First-principles data

Na₃In(PO₄)₂(111) slab (No. 12), terminated by a half layer of Na, with O beneath by r2SCAN => specific surface energy 0.67 J/m2
La₆As₅Te(131) slab (No. 12), La₆As₅Te-terminated, with La beneath by r²SCAN+rVV10 => specific surface energy 0.75 J/m2
low-temperature Ni₃Sn₂(101) slab, NiSn-terminated, with 2 Ni beneath by r2SCAN => specific surface energy 1.47 J/m2
YMgAu₄(112̄) slab (No. 12), YMgAu₄-terminated, with YMgAu₄ beneath by r2SCAN => specific surface energy 0.88 J/m2
ZrMoSi(101) slab (No. 62), ZrSi-terminated, with Zr beneath by r2SCAN => specific surface energy 2.35 J/m2
Sc₂SbTe(110) slab (No. 123), Sc₂SbTe-terminated, with Sc₂SbTe beneath by r²SCAN+rVV10 => specific surface energy 0.63 J/m2
Sr₃WO₆(110) slab (No. 12), terminated by a half layer of Sr, with O beneath by r2SCAN => specific surface energy 0.96 J/m2
ErPdP(001) slab (No. 62), Pd-terminated, with P beneath by r2SCAN => specific surface energy 1.45 J/m2